Relaxed structures from a DFT study of these cases:
- an O vacancy with added H and F near the interface of monoclinic HfO2(001) on amorphous SiO2
- an O vacancy near the interface of monoclinic HfO2(001) on amorphous SiO2

They can include metastable forms and reference structures, such as a clean host or a free molecule. Learned potentials proposed many of the starting structures, and made any amorphous part.

A periodic cell (FHHf50O177Si39), relaxed in r2SCAN:
268
Lattice="11.4649 0 0 0.1224 11.5557 0 0 0 26.6217" pbc="T T T"
O 0.526 4.099 0.04
O 10.486 1.85 0.088
O 2.877 8.667 0.089
O 7.933 8.855 0.101
O 3.446 11.341 0.082
O 1.175 6.751 0.206
O 6.146 4.186 0.293
O 2.775 2.318 0.503
O 9.645 5.316 0.524
O 0.584 9.334 0.516
O 7.448 0.266 0.62
O 5.456 7.037 0.745
Hf 5.673 11.421 0.681
Hf 3.546 6.805 0.946
Hf 9.989 9.04 0.97
Hf 0.775 2.259 1.207
Hf 7.755 4.516 1.23
Hf 9.12 0.81 1.393
Hf 4.725 3.214 1.38
Hf 2.408 10.125 1.547
Hf 0.133 5.606 1.575
O 3.613 4.924 1.744
Hf 6.821 8.011 1.67
O 1.191 0.341 1.766
O 8.302 2.709 1.788
O 5.854 9.751 1.883
O 10.631 7.38 1.991
O 5.476 1.472 2.359
O 10.132 10.716 2.394
O 0.916 3.798 2.53
O 7.749 6.192 2.451
O 3.293 8.383 2.565
O 10.812 1.775 2.724
O 8.614 8.698 2.714
O 6.296 4.049 2.816
O 1.681 6.303 2.812
O 3.863 10.998 2.768
O 3.548 2.882 3.223
O 10.336 5.151 3.224
O 8.15 0.591 3.285
O 1.254 9.772 3.271
O 5.89 7.609 3.49
Hf 0.217 0.036 3.644
Hf 7.15 2.326 3.68
Hf 2.629 4.652 3.687
Hf 9.502 7.004 3.702
Hf 4.84 9.382 3.745
Hf 3.984 1.085 4.021
Hf 10.864 3.385 4.137
Hf 1.782 7.966 4.125
Hf 8.671 10.329 4.092
Hf 6.325 5.718 4.165
O 1.944 0.82 4.4
O 6.657 10.067 4.446
O 8.856 3.092 4.473
O 4.329 5.416 4.474
O 11.233 7.605 4.549
O 5.876 1.348 5.03
O 10.557 10.586 5.044
O 1.319 3.676 5.087
O 8.226 5.965 5.101
O 3.658 8.287 5.159
O 11.154 1.506 5.322
O 4.377 10.764 5.343
O 6.608 3.818 5.39
O 2.079 6.126 5.399
O 8.953 8.422 5.362
O 3.606 2.087 5.898
O 10.502 4.418 5.933
O 1.373 9.015 5.919
O 8.29 11.305 5.933
O 5.965 6.628 6.044
Hf 1.601 1.769 6.271
Hf 8.491 4.092 6.335
Hf 10.856 8.675 6.33
Hf 6.286 10.995 6.292
Hf 3.938 6.399 6.372
Hf 9.911 0.456 6.701
Hf 5.326 2.784 6.713
Hf 3.111 9.7 6.747
Hf 0.781 5.109 6.753
Hf 7.711 7.379 6.775
O 2.148 11.491 7.044
O 8.923 2.246 7.063
O 4.393 4.578 7.147
O 6.714 9.151 7.089
O 11.332 6.91 7.198
O 6.221 1.086 7.65
O 1.676 3.396 7.697
O 8.578 5.69 7.747
O 10.899 10.318 7.659
O 4.011 7.997 7.766
O 0.113 1.342 7.927
O 4.796 10.563 7.929
O 7.023 3.662 8.022
O 2.459 5.957 8.029
O 9.363 8.239 8.021
O 8.858 0.138 8.526
O 4.289 2.47 8.543
O 11.166 4.766 8.531
O 2.029 9.358 8.525
O 6.66 7.059 8.677
Hf 7.925 1.915 8.893
Hf 5.678 8.846 8.932
Hf 1.088 11.17 8.895
Hf 3.343 4.253 8.97
Hf 10.261 6.569 9.035
Hf 4.727 0.641 9.285
Hf 0.216 2.969 9.314
Hf 7.096 5.246 9.43
Hf 2.504 7.597 9.446
Hf 9.408 9.875 9.367
O 2.73 0.304 9.664
O 9.659 2.63 9.684
O 7.408 9.568 9.705
O 5.108 4.895 9.896
O 0.542 7.163 9.891
O 6.615 0.888 10.241
O 11.275 10.168 10.244
O 2.055 3.207 10.303
O 8.953 5.505 10.365
O 4.455 7.762 10.4
O 0.47 1.024 10.538
O 5.142 10.264 10.505
O 7.381 3.331 10.633
O 2.848 5.653 10.627
O 9.708 7.982 10.72
O 4.37 1.636 11.103
O 11.302 4.198 11.063
O 2.118 8.843 11.124
O 8.96 11.023 11.119
Hf 9.322 3.745 11.447
Hf 2.317 1.23 11.521
O 6.72 6.144 11.531
Hf 4.72 5.967 11.636
Hf 7.051 10.476 11.586
Hf 0.126 8.276 11.718
Hf 6.168 2.168 11.854
Hf 3.864 9.487 11.903
Hf 10.73 11.54 11.912
Hf 1.579 4.636 12.013
F 10.28 2.119 12.17
O 3.013 11.16 12.347
Hf 8.421 7.07 12.35
O 7.542 8.792 12.369
O 5.12 3.82 12.627
O 1.466 6.88 12.604
O 2.571 2.909 12.815
O 10.987 9.811 12.761
O 7.118 0.635 12.876
O 4.02 7.732 13.004
O 7.99 2.799 13.146
O 9.281 4.928 13.094
O 10.474 7.036 13.14
O 5.44 10.454 13.092
O 0.677 0.636 13.205
O 3.322 5.408 13.259
Si 4.005 3.056 13.578
O 0.428 4.724 13.607
Si 2.74 6.894 13.601
O 4.742 1.537 13.662
Si 8.485 1.143 13.822
H 8.094 3.547 13.758
Si 10.563 5.558 13.916
O 8.048 6.921 14.332
O 1.611 9.793 14.291
Si 5.137 11.534 14.266
Si 0.859 11.267 14.519
O 3.788 3.481 15.078
O 2.34 7.382 15.093
O 3.934 10.897 15.102
O 10.873 10.985 15.211
O 6.101 0.165 15.434
O 8.122 1.609 15.398
O 10.386 5.358 15.518
O 8.968 9.094 15.51
Si 1.606 8.759 15.556
O 1.599 0.42 15.718
Si 8.206 7.662 15.739
O 11.519 8.546 15.933
Si 10.362 9.696 16.042
Si 6.8 1.33 16.303
Si 2.924 11.073 16.334
O 5.891 2.684 16.446
O 6.749 7.876 16.384
Si 4.513 3.546 16.508
O 2.391 9.575 16.733
O 4.723 5.123 16.777
O 9.002 6.879 16.95
Si 10.226 5.833 17.058
O 3.461 0.289 17.58
O 3.442 2.954 17.551
O 0.124 6.538 17.566
O 4.552 7.68 17.636
O 10.183 10.143 17.568
O 7.067 0.771 17.798
Si 6.058 8.294 17.767
Si 4.171 6.126 17.928
O 6.25 9.881 17.896
O 2.592 5.985 18.129
O 9.976 4.667 18.202
Si 3.05 1.641 18.389
O 1.471 1.594 18.693
Si 1.169 6.348 18.775
Si 6.953 11.042 18.777
O 6.652 7.655 19.149
Si 10.001 10.517 19.111
O 4.952 5.642 19.258
O 10.678 0.325 19.427
O 8.404 10.646 19.403
O 1.283 7.701 19.633
O 3.948 1.704 19.714
Si 10.682 4.35 19.663
O 0.629 5.145 19.709
Si 0.329 1.414 19.831
O 10.98 2.796 19.934
Si 6.133 6.411 20.04
O 10.689 9.355 20.013
O 5.881 11.306 19.957
O 7.371 5.429 20.313
Si 0.693 8.891 20.526
O 1.776 10.111 20.474
Si 4.773 0.764 20.729
O 9.783 4.833 20.923
O 1.105 0.983 21.21
O 5.802 1.705 21.532
Si 8.317 4.996 21.55
O 5.471 6.824 21.472
O 3.614 0.001 21.603
Si 2.137 11.234 21.604
O 5.214 4.199 21.985
O 7.738 3.577 22.142
O 0.554 8.436 22.078
Si 6.233 2.998 22.374
Si 5.03 5.708 22.56
O 8.286 6.178 22.687
O 1.659 10.61 23.043
O 3.537 5.845 23.099
Si 0.715 9.315 23.422
O 6.062 2.491 23.912
O 5.992 5.84 23.856
Si 7.388 6.609 23.987
O 10.734 9.782 23.951
O 7.116 8.176 24.245
O 10.137 0.695 24.31
O 11.228 2.994 24.402
O 1.701 4.693 24.352
O 8.256 10.439 24.496
O 3.529 1.448 24.582
Si 3.21 5.193 24.556
O 1.323 8.404 24.605
O 10.701 5.514 24.747
Si 9.791 10.77 24.794
Si 4.804 2.449 24.903
O 4.133 3.908 24.933
Si 0.322 4.37 25.052
Si 11.088 1.617 25.19
O 8.138 6.036 25.312
Si 7.26 9.425 25.288
O 1.124 1.082 25.659
O 3.443 6.243 25.704
O 5.926 10.206 25.715
Si 9.683 6.23 25.773
Si 2.756 1.111 25.97
O 10.137 7.739 26.001
Si 1.376 8.236 26.202
O 5.213 1.847 26.372
O 9.966 10.781 26.412

A periodic cell (FHHf50O177Si39, charge -2), relaxed in r2SCAN:
268
Lattice="11.4649 0 0 0.1224 11.5557 0 0 0 26.6217" pbc="T T T"
O 0.53 4.089 0.05
O 10.492 1.843 0.1
O 2.871 8.653 0.093
O 7.932 8.834 0.101
O 3.45 11.33 0.075
O 1.164 6.739 0.2
O 6.177 4.175 0.291
O 2.781 2.306 0.51
O 9.641 5.309 0.506
O 0.581 9.324 0.52
O 7.447 0.247 0.637
Hf 5.669 11.409 0.714
O 5.441 7.018 0.773
Hf 3.528 6.789 0.98
Hf 9.99 9.025 0.985
Hf 0.781 2.241 1.224
Hf 7.776 4.494 1.246
Hf 9.125 0.789 1.412
Hf 4.75 3.205 1.39
Hf 0.138 5.591 1.588
Hf 2.416 10.113 1.556
O 3.621 4.896 1.733
Hf 6.827 7.983 1.681
O 1.197 0.323 1.76
O 8.32 2.688 1.794
O 5.87 9.727 1.883
O 10.633 7.361 1.988
O 5.491 1.452 2.355
O 10.143 10.693 2.398
O 0.928 3.782 2.537
O 7.761 6.171 2.455
O 3.308 8.37 2.564
O 10.823 1.756 2.729
O 8.622 8.679 2.714
O 3.89 10.986 2.746
O 6.308 4.025 2.813
O 1.71 6.289 2.79
O 3.578 2.872 3.23
O 10.346 5.131 3.223
O 8.169 0.575 3.297
O 1.275 9.757 3.276
O 5.917 7.597 3.505
Hf 0.228 0.022 3.663
Hf 7.164 2.31 3.7
Hf 2.638 4.631 3.699
Hf 9.509 6.988 3.719
Hf 4.86 9.367 3.753
Hf 3.996 1.066 4.036
Hf 1.797 7.945 4.141
Hf 8.685 10.308 4.114
Hf 10.88 3.364 4.162
Hf 6.34 5.694 4.183
O 1.958 0.814 4.378
O 4.341 5.411 4.449
O 6.671 10.062 4.436
O 8.875 3.069 4.478
O 11.25 7.577 4.54
O 5.895 1.327 5.03
O 10.576 10.568 5.04
O 1.34 3.651 5.085
O 8.249 5.943 5.105
O 3.679 8.265 5.152
O 11.172 1.486 5.318
O 4.39 10.747 5.328
O 6.626 3.794 5.373
O 2.089 6.096 5.393
O 8.973 8.402 5.355
O 3.623 2.045 5.901
O 1.392 8.969 5.921
O 8.306 11.274 5.947
O 10.525 4.384 5.953
O 5.98 6.577 6.05
Hf 1.614 1.756 6.288
Hf 10.872 8.634 6.348
Hf 6.295 10.97 6.311
Hf 8.501 4.063 6.359
Hf 3.948 6.365 6.383
Hf 9.928 0.435 6.728
Hf 5.349 2.758 6.731
Hf 0.804 5.078 6.796
Hf 7.722 7.351 6.799
Hf 3.141 9.666 6.754
O 6.708 9.11 7.045
O 2.148 11.448 6.995
O 8.964 2.233 7.079
O 4.387 4.539 7.11
O 11.343 6.872 7.205
O 10.916 10.279 7.637
O 6.248 1.052 7.655
O 1.688 3.36 7.688
O 8.613 5.654 7.754
O 4.036 7.958 7.751
O 0.129 1.309 7.914
O 4.812 10.536 7.914
O 7.039 3.639 7.988
O 2.478 5.925 8.027
O 9.373 8.207 8.007
O 8.906 0.125 8.545
O 4.332 2.459 8.536
O 2.061 9.323 8.514
O 11.206 4.737 8.599
O 6.711 7.05 8.675
Hf 7.94 1.91 8.937
Hf 5.688 8.817 8.938
Hf 1.138 11.147 8.863
Hf 3.364 4.224 8.985
Hf 10.253 6.525 9.073
Hf 4.781 0.635 9.325
Hf 0.183 2.92 9.378
Hf 9.401 9.838 9.363
Hf 7.141 5.209 9.47
Hf 2.535 7.565 9.479
O 2.763 0.312 9.591
O 7.412 9.596 9.627
O 9.659 2.556 9.768
O 5.123 4.909 9.848
O 0.565 7.091 9.901
O 11.32 10.134 10.186
O 6.684 0.874 10.268
O 2.071 3.197 10.275
O 9.004 5.438 10.39
O 4.477 7.763 10.378
O 0.515 0.997 10.493
O 5.16 10.258 10.493
O 7.38 3.331 10.557
O 2.874 5.616 10.645
O 9.736 7.96 10.685
O 4.388 1.624 11.079
O 2.143 8.787 11.119
O 11.294 3.876 11.234
O 8.998 10.918 11.162
Hf 2.389 1.221 11.492
O 6.743 6.101 11.498
Hf 7.038 10.464 11.586
Hf 9.216 3.583 11.659
Hf 4.749 5.875 11.671
Hf 0.171 8.232 11.707
Hf 10.828 11.459 11.773
Hf 3.934 9.437 11.926
Hf 6.262 2.185 11.97
Hf 1.574 4.575 12.029
O 3.022 11.106 12.239
F 9.83 1.693 12.292
Hf 8.456 7.037 12.322
O 7.515 8.724 12.252
O 5.06 3.896 12.545
O 1.489 6.833 12.58
O 11.058 9.793 12.721
O 2.579 2.882 12.804
O 6.753 0.47 12.922
O 9.343 5.062 13.021
O 4.044 7.611 12.965
O 0.703 0.65 13.111
O 7.764 2.997 13.083
O 10.537 7.111 13.144
O 5.417 10.229 13.141
O 3.281 5.331 13.312
O 4.867 1.692 13.636
Si 4.011 3.118 13.571
O 0.453 4.748 13.627
Si 2.743 6.837 13.595
Si 10.613 5.625 13.904
Si 5.406 0.07 14.089
O 1.675 9.826 14.214
O 8.097 7.028 14.301
Si 0.903 11.297 14.437
H 9.708 3.174 14.52
Si 8.227 3.446 14.805
O 4.137 11.248 14.939
O 3.703 3.463 15.085
O 2.35 7.407 15.06
O 10.886 11.034 15.085
O 6.331 0.19 15.435
O 10.531 5.589 15.52
Si 1.752 8.851 15.519
O 1.653 0.424 15.633
O 9.105 9.075 15.593
Si 8.232 7.697 15.736
O 8.053 2.062 15.794
O 0.243 8.753 16.082
Si 10.455 9.808 16.055
Si 3.122 11.199 16.14
O 6.766 7.991 16.342
Si 6.761 1.386 16.425
O 2.721 9.651 16.544
Si 4.337 3.5 16.553
O 5.596 2.518 16.663
O 4.624 5.071 16.811
O 8.904 6.844 16.978
Si 10.199 5.896 17.064
O 3.503 0.369 17.492
O 10.237 10.385 17.545
O 3.174 3.016 17.581
O 4.539 7.647 17.566
O 11.46 6.7 17.697
Si 6.023 8.298 17.721
O 7.019 0.756 17.91
Si 4.097 6.125 17.907
O 6.137 9.879 17.946
O 2.507 6.052 18.077
O 10.017 4.66 18.152
Si 2.974 1.621 18.361
O 1.416 1.408 18.733
Si 1.125 6.423 18.799
Si 6.896 11.007 18.817
O 6.61 7.628 19.102
Si 9.964 10.546 19.111
O 4.833 5.68 19.283
O 8.36 10.544 19.394
O 10.556 0.348 19.622
Si 10.684 4.37 19.626
O 3.907 1.681 19.674
O 0.609 5.202 19.73
O 1.348 7.738 19.697
Si 0.285 1.398 19.887
O 11.024 2.83 19.921
O 10.692 9.336 19.929
Si 6.067 6.414 20.011
O 5.856 11.262 20.041
O 7.293 5.41 20.282
Si 0.679 8.932 20.524
O 1.733 10.176 20.503
Si 4.734 0.773 20.713
O 9.733 4.833 20.861
O 1.064 1.031 21.29
O 5.757 1.745 21.495
Si 8.274 5.002 21.497
O 5.454 6.845 21.467
O 3.58 0.051 21.634
Si 2.106 11.282 21.644
O 5.185 4.222 21.999
O 7.71 3.591 22.124
O 0.505 8.486 22.079
Si 6.203 3.013 22.357
Si 5.018 5.736 22.562
O 8.264 6.195 22.628
O 3.532 5.871 23.123
O 1.648 10.627 23.079
Si 0.699 9.332 23.438
O 5.995 5.867 23.848
O 6.052 2.481 23.891
Si 7.399 6.625 23.952
O 10.72 9.789 23.977
O 7.129 8.19 24.231
O 10.128 0.7 24.328
O 11.226 2.992 24.414
O 1.721 4.662 24.363
O 8.245 10.452 24.516
O 3.527 1.455 24.586
Si 3.221 5.193 24.574
O 1.313 8.403 24.606
O 10.732 5.519 24.746
Si 9.779 10.778 24.817
Si 4.811 2.446 24.905
O 4.158 3.913 24.935
Si 0.337 4.362 25.064
Si 11.09 1.616 25.204
O 8.167 6.038 25.255
Si 7.256 9.423 25.3
O 1.127 1.075 25.656
O 3.438 6.237 25.725
O 5.921 10.196 25.729
Si 9.695 6.23 25.761
Si 2.76 1.104 25.975
O 10.142 7.739 25.997
Si 1.37 8.226 26.205
O 5.224 1.841 26.369
O 9.961 10.778 26.43

A periodic cell (FHHf50O177Si39), relaxed in r2SCAN:
268
Lattice="11.4649 0 0 0.1224 11.5557 0 0 0 26.6217" pbc="T T T"
O 0.53 4.077 0.037
O 10.489 1.832 0.089
O 2.879 8.643 0.082
O 7.935 8.844 0.111
O 3.45 11.321 0.079
O 1.181 6.722 0.203
O 6.147 4.166 0.295
O 2.78 2.295 0.505
O 9.635 5.284 0.523
O 0.583 9.302 0.509
O 7.444 0.245 0.629
O 5.467 7.008 0.74
Hf 5.667 11.403 0.7
Hf 3.557 6.778 0.934
Hf 9.994 9.008 0.974
Hf 0.778 2.226 1.208
Hf 7.756 4.482 1.237
Hf 9.123 0.777 1.396
Hf 4.726 3.191 1.381
Hf 2.409 10.095 1.542
Hf 0.135 5.575 1.575
O 3.612 4.899 1.737
Hf 6.829 7.978 1.676
O 1.19 0.306 1.762
O 8.304 2.675 1.796
O 5.861 9.716 1.884
O 10.634 7.346 1.996
O 5.476 1.442 2.355
O 10.135 10.679 2.398
O 0.918 3.764 2.529
O 7.753 6.155 2.461
O 3.296 8.345 2.555
O 10.814 1.74 2.725
O 8.62 8.659 2.721
O 6.297 4.012 2.819
O 1.675 6.265 2.818
O 3.872 10.964 2.755
O 3.552 2.851 3.223
O 10.336 5.11 3.226
O 8.154 0.551 3.29
O 1.26 9.732 3.27
O 5.894 7.569 3.492
Hf 0.338 11.553 3.645
Hf 7.153 2.287 3.683
Hf 2.625 4.614 3.689
Hf 9.503 6.96 3.709
Hf 4.842 9.341 3.738
Hf 3.983 1.048 4.018
Hf 10.866 3.345 4.142
Hf 1.782 7.924 4.124
Hf 8.676 10.289 4.097
Hf 6.328 5.677 4.171
O 1.946 0.784 4.388
O 6.661 10.023 4.443
O 8.861 3.046 4.484
O 4.331 5.38 4.467
O 11.238 7.548 4.558
O 5.878 1.301 5.027
O 10.562 10.539 5.044
O 1.32 3.627 5.086
O 8.234 5.916 5.115
O 3.66 8.236 5.151
O 11.155 1.456 5.318
O 4.377 10.714 5.334
O 6.612 3.77 5.388
O 2.077 6.07 5.41
O 8.961 8.371 5.373
O 3.607 2.033 5.894
O 1.376 8.955 5.922
O 8.292 11.257 5.94
O 10.509 4.364 5.955
O 5.97 6.571 6.052
Hf 1.6 1.728 6.267
Hf 8.492 4.039 6.347
Hf 10.864 8.605 6.341
Hf 6.287 10.939 6.288
Hf 3.94 6.339 6.374
Hf 9.919 0.399 6.703
Hf 5.33 2.731 6.71
Hf 3.122 9.636 6.738
Hf 0.786 5.054 6.777
Hf 7.715 7.324 6.788
O 2.143 11.427 7.016
O 8.943 2.194 7.078
O 4.381 4.516 7.131
O 6.716 9.093 7.079
O 11.336 6.851 7.233
O 6.226 1.025 7.649
O 1.669 3.339 7.692
O 10.898 10.254 7.651
O 8.595 5.632 7.772
O 4.02 7.937 7.757
O 0.112 1.282 7.915
O 4.797 10.502 7.917
O 7.032 3.607 8.016
O 2.465 5.899 8.046
O 9.365 8.178 8.039
O 8.872 0.075 8.544
O 4.295 2.414 8.525
O 2.036 9.287 8.524
O 11.178 4.705 8.591
O 6.684 7.013 8.687
Hf 7.932 1.861 8.898
Hf 5.669 8.781 8.925
Hf 1.113 11.111 8.852
Hf 3.345 4.191 8.976
Hf 10.248 6.492 9.076
Hf 4.744 0.585 9.274
Hf 0.18 2.892 9.34
Hf 9.399 9.805 9.358
Hf 7.124 5.189 9.452
Hf 2.511 7.531 9.462
O 2.742 0.248 9.621
O 9.64 2.526 9.749
O 7.412 9.527 9.684
O 5.113 4.859 9.863
O 0.552 7.047 9.942
O 11.294 10.092 10.21
O 6.639 0.834 10.253
O 2.038 3.161 10.284
O 8.982 5.392 10.42
O 4.449 7.716 10.383
O 0.49 0.955 10.495
O 5.147 10.203 10.499
O 7.366 3.301 10.61
O 2.854 5.581 10.662
O 9.719 7.906 10.737
O 4.355 1.613 11.042
O 2.12 8.753 11.149
O 11.262 3.921 11.194
O 8.981 10.922 11.2
Hf 2.348 1.185 11.484
O 6.728 6.077 11.522
Hf 9.242 3.565 11.593
Hf 4.73 5.874 11.65
Hf 7.046 10.375 11.573
Hf 6.161 2.158 11.823
Hf 0.156 8.152 11.753
Hf 10.832 11.391 11.792
Hf 3.887 9.406 11.916
Hf 1.548 4.558 12.028
F 9.985 1.757 12.281
O 7.529 8.685 12.328
O 3.068 11.113 12.293
Hf 8.445 6.971 12.352
O 5.075 3.845 12.542
O 1.491 6.795 12.668
O 2.558 2.865 12.792
O 11.074 9.733 12.769
O 6.856 0.483 12.948
O 4.054 7.598 12.978
O 0.74 0.589 13.093
O 7.775 2.683 13.131
O 9.278 4.857 13.111
O 10.505 6.943 13.142
O 5.429 10.294 13.117
O 3.311 5.291 13.33
Si 3.986 3.097 13.544
O 4.78 1.602 13.557
O 0.431 4.644 13.646
Si 2.78 6.801 13.643
Si 10.556 5.466 13.937
Si 5.394 0.098 14.058
H 9.058 0.538 14.158
Si 7.942 1.472 14.237
O 1.797 9.76 14.224
O 8.148 6.957 14.357
Si 1.07 11.255 14.418
O 3.764 3.362 15.085
O 2.456 7.376 15.127
O 6.597 0.701 15.187
O 11.114 11.028 15.198
O 4.536 11.165 15.263
O 1.947 0.45 15.466
O 10.376 5.294 15.537
O 9.248 9.081 15.494
Si 1.856 8.825 15.568
O 8.165 2.284 15.729
Si 8.371 7.715 15.744
O 0.35 8.709 16.135
Si 10.578 9.775 16.086
Si 3.269 11.206 16.227
O 6.93 8.037 16.391
Si 6.868 1.732 16.527
Si 4.331 3.641 16.547
O 4.513 5.235 16.643
O 2.783 9.684 16.591
O 5.729 2.839 16.724
O 9.105 6.909 16.977
Si 10.276 5.802 17.065
O 0.225 6.459 17.493
O 3.528 0.452 17.568
O 3.242 3.107 17.606
O 4.654 7.757 17.551
O 10.236 10.31 17.562
Si 6.142 8.395 17.735
O 7.028 0.897 17.877
Si 4.211 6.235 17.878
O 6.24 9.996 17.85
O 10.004 4.695 18.256
O 2.673 6.154 18.277
Si 3.004 1.728 18.414
O 1.441 1.541 18.736
Si 1.183 6.417 18.783
Si 6.914 11.119 18.792
O 5.126 5.669 19.085
O 6.689 7.775 19.15
Si 9.976 10.613 19.118
O 8.372 10.707 19.374
O 10.601 0.427 19.513
O 1.175 7.812 19.571
O 3.923 1.799 19.731
Si 10.722 4.416 19.715
O 0.654 5.237 19.751
Si 0.313 1.455 19.898
O 11.045 2.873 20.001
Si 6.19 6.479 19.986
O 10.63 9.446 20.031
O 5.823 11.342 19.956
O 7.436 5.528 20.312
Si 0.635 8.966 20.526
O 1.731 10.174 20.486
Si 4.739 0.827 20.729
O 9.817 4.884 20.974
O 1.077 1.023 21.281
O 5.421 6.829 21.385
O 5.81 1.734 21.518
O 3.588 0.059 21.605
Si 8.339 5.052 21.565
Si 2.115 11.27 21.636
O 5.205 4.216 21.94
O 7.731 3.631 22.128
O 0.525 8.467 22.066
Si 6.231 3.033 22.359
Si 5.014 5.727 22.504
O 8.306 6.222 22.707
O 3.529 5.848 23.072
O 1.662 10.608 23.066
Si 0.711 9.312 23.431
O 5.985 5.864 23.793
O 6.057 2.518 23.895
Si 7.38 6.62 23.994
O 10.734 9.771 23.973
O 10.137 0.682 24.318
O 1.694 4.71 24.345
O 7.102 8.181 24.263
O 11.25 2.973 24.397
Si 3.211 5.196 24.534
O 8.254 10.435 24.51
O 3.532 1.44 24.577
O 1.321 8.377 24.596
O 10.681 5.481 24.747
Si 9.789 10.761 24.809
Si 4.804 2.449 24.895
O 4.124 3.904 24.912
Si 0.325 4.355 25.05
Si 11.096 1.602 25.192
O 8.115 6.022 25.317
Si 7.257 9.425 25.307
O 1.129 1.061 25.661
O 3.456 6.244 25.682
O 5.92 10.2 25.727
Si 9.666 6.2 25.774
Si 2.764 1.092 25.967
O 10.128 7.707 26.006
Si 1.379 8.206 26.195
O 5.215 1.838 26.361
O 9.966 10.765 26.426
